{"formula": "Sc3Ru3As2P", "sg": "P-62m", "xc": "r²SCAN", "As 4p orbital occupancy per atom": 3.9, "centre of gravity of the occupied As 4p states with respect to the Fermi energy [eV]": -4.30, "P 3p orbital occupancy per atom": 3.4, "centre of gravity of the occupied P 3p states with respect to the Fermi energy [eV]": -5.60}
{"formula": "BiNbSe", "sg": "C2/m", "xc": "r²SCAN", "Se 4p orbital occupancy per atom": 4.4, "centre of gravity of the occupied Se 4p states with respect to the Fermi energy [eV]": -4.11}
{"formula": "LaPdSbO6", "sg": "P-31c", "xc": "r²SCAN", "La 5d orbital occupancy per atom": 1.0, "La 5d-band center vs. VBM (occupied states) [eV]": -2.89, "La 4f orbital occupancy per atom": 0.2, "La 4f-band center vs. VBM (occupied states) [eV]": -1.81, "Pd 4d orbital occupancy per atom": 7.8, "Pd 4d-band center vs. VBM (occupied states) [eV]": -3.37}
{"formula": "Sr2Mg4Pt3", "sg": "P-62m", "xc": "r²SCAN", "Pt 5d orbital occupancy per atom": 9.6, "centre of gravity of the occupied Pt 5d states with respect to the Fermi energy [eV]": -3.07}
{"formula": "Li2Mn(CO3)(PO4)", "sg": "P21/m", "xc": "r2SCAN+U", "Mn 3d orbital occupancy per atom": 4.9, "Mn 3d-band center vs. VBM (occupied states) [eV]": -3.80, "C 2p orbital occupancy per atom": 1.4, "C 2p-band center vs. VBM (occupied states) [eV]": -6.48, "P 3p orbital occupancy per atom": 1.0, "P 3p-band center vs. VBM (occupied states) [eV]": -6.14}
{"formula": "PdPtCuSn", "sg": "F-43m", "xc": "r²SCAN", "Sn 5s orbital occupancy per atom": 1.3, "centre of gravity of the occupied Sn 5s states with respect to the Fermi energy [eV]": -8.74, "Sn 5p orbital occupancy per atom": 2.8, "centre of gravity of the occupied Sn 5p states with respect to the Fermi energy [eV]": -4.52}
{"formula": "cubic perovskite RbPaO3", "xc": "r²SCAN", "O 2p orbital occupancy per atom": 4.7, "O 2p-band center vs. VBM (occupied states) [eV]": -1.80}
{"formula": "RhPt8Al2", "sg": "C2/m", "xc": "r²SCAN", "Rh 4d orbital occupancy per atom": 8.3, "centre of gravity of the occupied Rh 4d states with respect to the Fermi energy [eV]": -2.32, "Pt 5d orbital occupancy per atom": 9.0, "centre of gravity of the occupied Pt 5d states with respect to the Fermi energy [eV]": -3.54, "Al 3p orbital occupancy per atom": 2.2, "centre of gravity of the occupied Al 3p states with respect to the Fermi energy [eV]": -5.04}
{"formula": "La8Mg", "sg": "I4/mmm", "xc": "r²SCAN", "La 5d orbital occupancy per atom": 2.4, "centre of gravity of the occupied La 5d states with respect to the Fermi energy [eV]": -0.90, "La 4f orbital occupancy per atom": 0.1, "centre of gravity of the occupied La 4f states with respect to the Fermi energy [eV]": -0.56}
{"formula": "RbMnCmWO6", "sg": "P21", "xc": "r2SCAN+U", "Rb 4p orbital occupancy per atom": 6.0, "Rb 4p-band center vs. VBM (occupied states) [eV]": -10.46, "Mn 3d orbital occupancy per atom": 5.2, "Mn 3d-band center vs. VBM (occupied states) [eV]": -2.81, "Cm 6d orbital occupancy per atom": 1.2, "ε_6d − E_VBM (Cm, occupied states) [eV]": -4.12}
{"formula": "BaGa2As2", "sg": "P21/c", "xc": "r2SCAN+rVV10", "Ba 5p orbital occupancy per atom": 6.0, "Ba 5p-band center vs. VBM (occupied states) [eV]": -13.52, "Ga 4s orbital occupancy per atom": 1.1, "Ga 4s-band center vs. VBM (occupied states) [eV]": -6.37, "Ga 4p orbital occupancy per atom": 2.0, "As 4s orbital occupancy per atom": 1.6}
{"formula": "Ca2AgIn", "sg": "P4/mmm", "xc": "r²SCAN", "Ag 4d orbital occupancy per atom": 9.9, "centre of gravity of the occupied Ag 4d states with respect to the Fermi energy [eV]": -4.70, "In 5s orbital occupancy per atom": 1.6, "centre of gravity of the occupied In 5s states with respect to the Fermi energy [eV]": -5.20, "In 5p orbital occupancy per atom": 3.1, "centre of gravity of the occupied In 5p states with respect to the Fermi energy [eV]": -1.29}
{"formula": "Li2NpSnCl8", "sg": "P-1", "xc": "r2SCAN+U", "Cl 3p orbital occupancy per atom": 5.4, "Cl 3p-band center vs. VBM (occupied states) [eV]": -2.51}
{"formula": "CaCo3Rh3As4", "sg": "P-6m2", "xc": "r²SCAN", "Co 3d orbital occupancy per atom": 7.9, "centre of gravity of the occupied Co 3d states with respect to the Fermi energy [eV]": -2.09, "Rh 4d orbital occupancy per atom": 8.4, "centre of gravity of the occupied Rh 4d states with respect to the Fermi energy [eV]": -3.00, "As 4s orbital occupancy per atom": 1.6, "centre of gravity of the occupied As 4s states with respect to the Fermi energy [eV]": -12.24}
{"formula": "LaSe2F", "sg": "Pm", "xc": "r2SCAN+rVV10", "F 2p orbital occupancy per atom": 5.4, "F 2p-band center vs. VBM (occupied states) [eV]": -5.96}
{"formula": "Sc2Ni", "sg": "P-62m", "xc": "r²SCAN", "Sc 3d orbital occupancy per atom": 1.9, "centre of gravity of the occupied Sc 3d states with respect to the Fermi energy [eV]": -1.43, "Ni 3d orbital occupancy per atom": 8.9, "centre of gravity of the occupied Ni 3d states with respect to the Fermi energy [eV]": -2.05}
{"formula": "C16H15N3O2", "sg": "Cc", "xc": "r2SCAN+rVV10", "N 2p orbital occupancy per atom": 3.1, "N 2p-band center vs. VBM (occupied states) [eV]": -4.88}
{"formula": "La3NiZn2", "sg": "Pnma", "xc": "r²SCAN", "La 5d orbital occupancy per atom": 2.6, "centre of gravity of the occupied La 5d states with respect to the Fermi energy [eV]": -1.57, "La 4f orbital occupancy per atom": 0.2, "centre of gravity of the occupied La 4f states with respect to the Fermi energy [eV]": -1.14, "Ni 3d orbital occupancy per atom": 8.9, "centre of gravity of the occupied Ni 3d states with respect to the Fermi energy [eV]": -1.89}
{"formula": "KHg2GaBr4", "sg": "Fddd", "xc": "r2SCAN+rVV10", "K 3p orbital occupancy per atom": 6.0, "K 3p-band center vs. VBM (occupied states) [eV]": -12.97, "Hg 5d orbital occupancy per atom": 10, "Hg 5d-band center vs. VBM (occupied states) [eV]": -4.38, "Ga 4s orbital occupancy per atom": 0.9, "Ga 4s-band center vs. VBM (occupied states) [eV]": -7.73}
{"formula": "Cs2AgAlCl6", "sg": "P-3m1", "xc": "r2SCAN+rVV10", "Cs 5p orbital occupancy per atom": 6.0, "Cs 5p-band center vs. VBM (occupied states) [eV]": -7.11, "Ag 4d orbital occupancy per atom": 9.9, "Ag 4d-band center vs. VBM (occupied states) [eV]": -1.75, "Al 3p orbital occupancy per atom": 1.6, "Cl 3p orbital occupancy per atom": 5.6}
{"formula": "Mg2B", "sg": "R3m", "xc": "r²SCAN", "B 2p orbital occupancy per atom": 3.0, "centre of gravity of the occupied B 2p states with respect to the Fermi energy [eV]": -4.16}
{"formula": "SrNi10P6", "sg": "Pnma", "xc": "r²SCAN", "Ni 3d orbital occupancy per atom": 8.9, "centre of gravity of the occupied Ni 3d states with respect to the Fermi energy [eV]": -2.55, "P 3p orbital occupancy per atom": 3.9, "centre of gravity of the occupied P 3p states with respect to the Fermi energy [eV]": -5.12}
{"formula": "Zr3FeGe3", "sg": "C2/m", "xc": "r²SCAN", "Zr 4d orbital occupancy per atom": 3.2, "centre of gravity of the occupied Zr 4d states with respect to the Fermi energy [eV]": -2.22, "Fe 3d orbital occupancy per atom": 6.8, "centre of gravity of the occupied Fe 3d states with respect to the Fermi energy [eV]": -2.48, "Ge 4s orbital occupancy per atom": 1.3, "centre of gravity of the occupied Ge 4s states with respect to the Fermi energy [eV]": -9.47}
{"formula": "Ba3ZnSb2O9", "sg": "P63/mmc", "xc": "r²SCAN", "Sb 5p orbital occupancy per atom": 1.1, "Sb 5p-band center vs. VBM (occupied states) [eV]": -4.15, "O 2p orbital occupancy per atom": 5.2, "O 2p-band center vs. VBM (occupied states) [eV]": -1.80}